| Crystal | Case | Method | Remark | Result |
|---|---|---|---|---|
| underdense amorphous InGaZnO4 of density 5.53 g/cm³ | O atom (bonded to 1 Ga and 3 Zn at 1.90 to 2.08 Å), defect-free, melt-quenched sample 3 | r²SCAN with semicore states | such values missed their lab check; a learned potential made the glass | quadrupole coupling C_Q of ¹⁷O 1.68 MHz |
| non-crystalline Ga-Zn oxide of metal composition Ga:Zn = 1:1 | Ga atom (neighbours O at 1.84, 1.84, 1.86 and 1.89 Å; nearest metal Ga at 3.04 Å; 4.73 Å from the defect) at an O vacancy (charge +1; the missing O was bonded to 2 Ga and 1 Zn; nearest metals Ga at 1.9 Å, Ga at 1.9 Å, Ga at 3.5 Å, Ga at 3.6 Å and Zn at 3.6 Å) | DFT-r2SCAN | not checked against measurements; a learned potential made the glass; the structure isn't a minimum in HSE06; this method's Ga and In couplings were 30 to 70% too small in two measured radicals; the isotropic part lacks core polarization; this form is never the stable one in HSE06 | isotropic ⁶⁹Ga hyperfine coupling 52.7 MHz; principal ⁶⁹Ga hyperfine value (smallest in size) 49.1 MHz; principal ⁶⁹Ga hyperfine value (middle in size) 49.4 MHz; principal ⁶⁹Ga hyperfine value (largest in size) 59.7 MHz |